formula, space group, case, method, remark, result
α-TeO2, P41212, "(100) surface, 7.3 Å film", MACE-MPA-0 (machine-learned potential), -, specific surface energy 0.36 J/m^2
ReO3-type TiF3, -, "Mn atom occupying a Ti lattice site, on 1 of 8 sublattice sites", PBEsol, -, average DOS within approximately ±0.4 eV of the Fermi level 0.450 states/eV per atom; spin polarisation in the vicinity of the Fermi level 88.80 %; total spin moment per cell 11 Bohr magnetons; max. atomic spin moment m_s 4.262 Bohr magnetons
NaTaBr6, C2/m, "sheet, 2 layers", HSE06+D3, -, average nearest-neighbour interatomic distance 2.558 Å; out-of-plane distance between the outermost atoms 9.439 Å; average layer spacing d_avg 5.822 Å
Cd2HgSeTe2, C2, -, optPBE-vdW, -, calculated maximum gap around the Fermi energy 0.480 eV; calculated gap between the highest occupied and lowest unoccupied levels 0.480 eV
cubic RuNaRb2F6, "Fm-3m, #225", -, PBEsol, -, average DOS within approximately ±0.4 eV of the Fermi level 0.457 states/eV per atom; spin polarisation in the vicinity of the Fermi level -82.36 %; max. atomic spin moment m_s 0.680 Bohr magnetons
CaGeN, P4/nmm, "neutral Ge-on-Ca antisite, 24-atom cell", r2SCAN, -, average outward displacement of the defect's nearest neighbors 0.022 Å; largest host-atom relaxation distance 0.120 Å
tetragonal IrMnHf2, "P4/mmm, #123", -, BEEF-vdW, doubtful: it includes the strain energy of another functional's geometry, E_form -0.65 eV atom⁻¹
NaSbSe2, C2/m, -, optB88-vdW, doubtful, hole conductivity effective mass (directional harmonic mean) 0.953 m_e
delafossite CoPdO2, -, "Nb atom occupying a Co lattice site, on 1 of 7 sublattice sites", PBEsol, "doubtful: the average over energy may be far from the value at the Fermi level itself, and can even change the other way", average DOS within approximately ±0.4 eV of the Fermi level 0.420 states/eV per atom
trigonal Y2Cs2S3Te, "P3m1, #156", "neutral S-site vacancy (site 1 of 3), supercell of 32 atoms", r2SCAN, -, average outward displacement of the defect's nearest neighbors 0.035 Å; largest host-atom relaxation distance 0.035 Å
rhombohedral MoVTi2C4, "R3m, #160", -, r²SCAN+SOC, -, calculated energy gap 0.00 eV
NaBa3Ru2O9, P-3m1, "Sr substituting for Ba (site 1 of 2), 1 in 6", r2SCAN, -, substitution energy E_sub 0.15 eV
L12 SnPt3, "Pm-3m, #221", "Be atom occupying a Pt lattice site, doped with 8.33% beryllium", v2-sregTM, -, average DOS within approximately ±0.4 eV of the Fermi level 0.351 states/eV per atom
α-InCuSe2, -, "Br atom occupying a Se lattice site, on 1 of 16 sublattice sites", PBEsol, -, substitution energy E_sub 0.72 eV
tetragonal Zn2CuPt2Ti2Mg, "P-4m2, #115", "neutral antisite Zn on the Ti sublattice, pure-element reservoirs, 32-atom supercell", BEEF-vdW, doubtful: it includes the strain energy of another functional's geometry, E_form 0.78 eV
tetragonal InPt3(100), "I4/mmm, #139", t_film = 4.1 Å, HSE06, doubtful: it includes the strain energy of another functional's geometry, specific surface energy 1.62 J/m^2